DFT results

S-substituted InN (P63mc, N-site dopant fraction 6.25%, dopant concentration 2.0×10²¹ cm⁻³) (regularly spaced neutral dopants, constrained to the pristine r2SCAN cell, no SO coupling) was studied in HSE06 on r²SCAN geometries (remark: not checked against measurements), where its Fermi energy measured from the bottom of the conduction band for rigid filling of the undoped host bands with as many electrons equals 2.099 eV and its D(EF) for rigid bands of the pure host at matched electron density equals 2.7e+21 per eV per cm³. the attack of two HF molecules in water that cleaves the In–O bond of In(OH)₂(H₂O)-OIn(OH)₂(H₂O) (a molecular model of In₂O₃) (3 extra explicit H2O, [preassociated etchant] = 1 M, via initial coordination of the entering group to the metal) was studied in ωB97M-V/SMD//B3LYP-D4 (remark: this method missed its lab check; includes the metal's uptake of water; the metal may hold too few waters; forms with a further bridge, which can be much lower, were left out), where its reactant complex (RC) electronic energy relative to infinitely separated reactants equals -187.6 kJ/mol, its TS1 electronic energy relative to the free reactants (In-F bond forms) equals -160.4 kJ/mol, its relative electronic energy of IM1 with the bond uncleaved and a new non-water group on the metal center (separated reactants as zero) equals -190.8 kJ/mol, its electronic energy of the second transition state (formation of the In–F bond) with respect to the isolated reactants equals -167.2 kJ/mol, its electronic energy of the second intermediate (bond intact, new non-water ligand on the metal) relative to separated reactants equals -208.7 kJ/mol and its relative electronic energy of TS3 (In-O scission, separated reactants set to zero) equals -164.6 kJ/mol. Within rev-vdW-DF2//r²SCAN+rVV10, the etch step *Hf + *OH + HF(g) + H2O(g) → *Hf-F + H2O(g) + H2O(g) (HF turning OH into H2O, with H2O as the proton's relay) on aminated monoclinic HfO₂(001) surface carrying 3.8 μ-NH₂ and 3.8 μ-OH groups per nm² (1.06 nm² supercell) (remark: not checked against measurements; a barrierless path may exist; a higher saddle may lie on the way; other bonds change too; the path doesn't form the gaseous product; the surface is metastable, as it has a lower form) is found to have an overall energy barrier, desorption included (largest energy rise from any state to any later state) of 1.39 eV. Within PBE0-D3(BJ) on r²SCAN+rVV10 geometries, the reaction Te-O + HF → Te-F + H-O of one molecule with one Te-O bond in a-TeO₂ (one site chosen for a low-lying TS, d(Te–O) = 2.22 Å, ∠Te–O–Te = 132°, 4 O on the attacked Te, 2 Te on the leaving O) (remark: the same calculation in r2SCAN+rVV10 missed its lab check on reaction energies; a learned potential made the glass; other bonds change too; the molecule splits at another bond first) is found to have an energy of the product minus that of the free molecule plus the empty glass of -0.40 eV. NHNH_ads on iridium (100) was studied in r²SCAN+rVV10//rev-vdW-DF2 (remark: the same calculation in rev-vdW-DF2 missed its lab check on binding energies), where its adsorption free energy in the harmonic approximation at 200 °C and 10 Pa equals -2.23 eV, its adsorption free energy in the harmonic approximation at 300 °C and 10 Pa equals -1.95 eV and its adsorption free energy in the harmonic approximation at 400 °C and 10 Pa equals -1.68 eV. Within rev-vdW-DF2, the reaction Rh(hfac)(CO)2* + H* → Rh(CO)2* + Hhfac* on Rh(100) (Hhfac: hexafluoroacetylacetone (enol), hfac: hexafluoroacetylacetonate) (remark: this method missed its lab check) is found to have an E_act vs. separately adsorbed reactants of 1.52 eV. An In atom (bonded to 6 O; 3.12 Å from the defect) at an O vacancy with one H 4.2 Å away (charge -1; as H on metal; the missing O was bonded to 2 In and 2 Zn; the metals nearest to the vacant site are In at 1.6 Å, Zn at 2.0 Å, Zn at 2.5 Å, In at 3.1 Å and Zn at 3.3 Å) in amorphous In-Zn mixed oxide with a molar In-to-Zn ratio of 1:2 was studied in DFT (r2SCAN) (remark: not checked against measurements; a learned potential made the glass; it may ionize in a larger cell; metals trap two of the electrons, and in HSE06 such forms are almost never as stable as charge +1; without the cell's charged background, about 0.2 eV higher per unit of positive charge; with the core hole its sign may differ), where its initial-state In 1s core-level binding energy shift relative to the In average in the defect-free film equals -0.36 eV and its defect-induced initial-state shift in the In 1s binding energy of the same atom equals -0.10 eV. Lanthanum incorporated on the indium sublattice in cubic indium sesquioxide (In site with C2 symmetry, charge state +2) was studied in r²SCAN + T-matrix (remark: not checked against measurements; the defect's scattering is probably a little low; a charged defect's resonance can depend on the cell's size; rough, as an atom is too loosely held to be harmonic), where its lowest resonance frequency of phonon scattering from scattering phase shifts, sharp and broad resonances alike equals 1.3 THz. Cu substituting for Mo at the coincidence interface of tetragonal MoSi2(110) with Ti-terminated TiN(111) (substituting on the most compressed Mo site, one solute atom per 0.71 nm², matched at 4:9 surface cells, rotated by 0.1°, TiN strained by 0.9% and 0.6%) was studied in DFT (r2SCAN) (remark: not checked against measurements; an idealized interface, with no sites tried inside the TiN), where its solute segregation energy, referenced to a substitutional site in bulk MoSi₂ (negative values favour segregation) equals -0.03 eV. An added Sb atom (bonded to 1 O at 2.01 Å and 2 Si at 2.54 to 2.56 Å; 0.3 Å into the Si from the Si/SiO2 interface at the channel's upper face) at a Si dangling bond (backed by two Si and one O) with Sb in place of the Si (charge 0; 0.3 Å into the Si from the Si/SiO2 interface at the channel's upper face) in a stack of HfO₂ on Si(001) with an interfacial SiO₂ layer was studied in PBEsol ΔSCF on HSE06 geometries (remark: atoms' shifts narrowly missed their lab check; one small model of the interface), where its difference of the Sb 3d binding energy from that of gaseous SbH3 (the solid's counted from the valence band maximum of Si, and the gas's from the vacuum level) equals -7.05 eV. Within r²SCAN ΔSCF, a Zn atom (with a share of the trapped electrons; neighbours O at 1.98, 2.01 and 2.03 Å; nearest metal In at 2.61 Å; 2.52 Å from the defect) at interstitial H (charge -1; as a hydroxyl; nearest metals Zn at 2.3 Å, In at 2.5 Å, Zn at 2.5 Å, Zn at 2.7 Å and In at 3.0 Å) in amorphous In-Zn mixed oxide with a molar In-to-Zn ratio of 1:1 (remark: not checked against measurements; a learned potential made the glass; it may ionize in a larger cell; metals trap two of the electrons, and in HSE06 such forms are almost never as stable as charge +1; includes a lasting rearrangement of the glass; without the cell's charged background, about 0.2 eV higher per unit of positive charge) is found to have a Zn 2p chemical shift in binding energy, referenced to the average of all Zn sites in the defect-free film of -0.20 eV. the reaction Cu(Me-amd)* → Cu(CH3NC(CH3)NCH2)* + H* on Al-terminated θ-CuAl2(001) precovered with 21.9 Cu per nm² (1.46 nm² cell, Me-amd: N,N'-dimethylacetamidinate) was studied in optB88-vdW//rev-vdW-DF2 (remark: the same calculation in rev-vdW-DF2 missed its lab check on clean surfaces' barriers; the layer has a lower arrangement that the search missed; the surface itself rearranges; counts from the reactant's rearranged layer; the top may be too high, as its layer is in a higher form than the reactant's; the layer is metastable), where its saddle-point energy with respect to the gaseous reactant equals -2.97 eV. Within r²SCAN on HSE06 geometries, a complex of tungsten incorporated on the indium sublattice and an indium-site vacancy in IGZO (space group P2/m, monoclinic) (Ga and Zn ordered in rows, charge -1, spin 1/2, on the In site with 6 O at a mean 2.19 Å and the In site with 6 O at a mean 2.19 Å, about C1 symmetry, nucleus: O with 1 W at 1.92 Å, 1 Ga at 1.96 Å and 1 In at 2.23 Å, 1.92 Å from the atom with the most spin) (remark: sensitive to the k-mesh; in a test radical the isotropic part was over 25% off the all-electron value) is found to have a Fermi contact hyperfine coupling a_iso of ¹⁷O of -4.64 MHz and an electron–nuclear dipolar coupling constant T for ¹⁷O (A∥ = A_iso + 2T) of -6.22 MHz. Zn diffusion along the Σ13 (320)[001] symmetric tilt grain boundary in fcc Cu was studied in RPBE (remark: the same calculation in r2SCAN missed its lab check; may depend on the cell's width), where its migration energy of the Zn interstitial or interstitialcy along [23̄0] equals 1.24 eV. the gas-phase dissociative ionization e⁻ + CrCp(CO)(NO) → Cr(CO)(NO) + Cp⁺ + 2 e⁻ was studied in PBE0-D3(BJ)//ωB97X-D3(BJ) (remark: not checked against measurements), where its thermodynamic energy threshold E_thr at 0 K equals 11.85 eV. Within ωB97M-V//ωB97X-D3(BJ), gaseous As(NHMe)3 (name: tris(methylamino)arsine) (remark: not checked against measurements) is found to have an IE_v of 8.18 eV and an adiabatic ionization energy of 7.64 eV. Sn-doped m-ZrO₂ (P21/c), 6.25 cat% Sn (epitaxially strained to the (111) plane of the polar phase at +2% biaxial strain, in its own lowest-energy orientation, single Zr₃₀Sn₂O₆₄ SQS) was studied in r²SCAN+rVV10, where its effective coordination number of Sn equals 6.6, its average bond length of Sn equals 2.117 angstrom, its effective coordination number of Zr equals 6.7, its average bond length of Zr equals 2.141 angstrom, its effective coordination number of O equals 3.4 and its average bond length of O equals 2.137 angstrom. Within r²SCAN+rVV10, adsorbed PH₃ on Ge(111):H with every surface Ge site bearing one H (intact molecule, surface coverage 0.80 nm^-2) is found to have a min. nonbonded d(P···H), P in adsorbate, H in surface of 2.91 angstrom and a largest change in P–H bond distance upon adsorption of 0.001 angstrom. Within a collision-limit estimate on ωB97M(2)//PBE0-D3(BJ), the gas-phase reaction Cu(hfac)(PF3) → Cu(hfac) + PF3 (hfac: hexafluoroacetylacetonato) (remark: not checked against measurements) is found to have a log10 of an upper bound on the high-pressure rate constant in s⁻¹ at 200 °C of 1.1. Within DFT (r2SCAN), Al on Hf's site next to La on Zr's site in HfZrO4 (space group Pc) (polar orthorhombic phase, Hf and Zr in alternate (001) planes, charge -2, atom: Zr with 7 O at 1.99 to 2.32 Å, 3.8 Å from the defect) is found to have a net Bader charge on Zr in the ground state of 2.64 e and a Bader charge difference Δq of Zr (defective minus pristine crystal) of -0.03 e. A complex of cadmium incorporated on the gallium sublattice and magnesium incorporated on the gallium sublattice in 3C-gallium(III) phosphide (charge -1, spin 1/2, about Cs symmetry, nucleus: Cd with 4 P at 2.48 to 2.52 Å, part of the defect, 2.52 Å from the atom with the most spin) was studied in hybrid DFT (HSE06) (remark: the isotropic part lacks core polarization), where its ¹¹¹Cd principal hyperfine coupling of smallest magnitude equals 97.1 MHz, its principal component of the ¹¹¹Cd A tensor intermediate in absolute value equals 184 MHz and its largest-magnitude principal value of the ¹¹¹Cd hyperfine tensor equals 197 MHz. Within optB88-vdW//rev-vdW-DF2, the reaction SiH2Cl2* → SiH2Cl* + Cl* on Si-terminated NiSi2(111) precovered with 1.7 PF3 per nm² (1.15 nm² cell) (remark: not checked against measurements; an adsorbed state may be short-lived) is found to have a reaction energy E_rxn, non-interacting separate adsorbates of -1.02 eV. Barium incorporated on the aluminum sublattice in ordered AlSb₀.₇₅As₀.₂₅ (space group P4̄3m, cubic) (chemically ordered alloy) was studied in r²SCAN+rVV10, where its d_min(Ba–As), q = +1 equals 2.96 angstrom, its distance of the Ba atom from the lattice site, charge +1 equals 1.04 angstrom, its d_min(Ba–As), q = 0 equals 2.99 angstrom, its distance of the Ba atom from the lattice site, charge 0 equals 0.99 angstrom, its d_min(Ba–As), q = -1 equals 3.07 angstrom and its distance of the Ba atom from the lattice site, charge -1 equals 0.90 angstrom. Within DFT (PBEsol), the band of the N-C stretch of CH3 bonded to N (mixed with the N-C stretch of CH2 bonded to C and N; the higher in wavenumber of 2 such; one mode per cell) at the reacting site after the step Hf(NEtMe)4 → Hf(NEtMe)3* + NEtMe* on clean β-Si₃N₄(0001) surface (1.5 nm² surface cell) (remark: not checked against measurements; the product may have lower forms) is found to have an IR intensity per cell with the field normal to the surface of 15 km/mol.